Calculated properties

| compound | symmetry | method | result |
|---|---|---|---|
| PrRuSi2 | P2_1/m | DFT-r2SCAN | main component V_zz of the EFG tensor at Ru -3.16 ×10²¹ V/m²; EFG asymmetry (Ru) 0.18; Ru quadrupolar coupling constant C_Q (absolute value) 35.1 MHz; highest nuclear quadrupole resonance frequency of ruthenium 10.5 MHz |
| ZrIrIn5 | P4/mmm | DFT-r2SCAN | main component V_zz of the EFG tensor at Zr -2.09 ×10²¹ V/m²; EFG asymmetry (Zr) 0.00; Zr quadrupolar coupling constant C_Q (absolute value) 8.88 MHz; highest nuclear quadrupole resonance frequency of zirconium 2.66 MHz |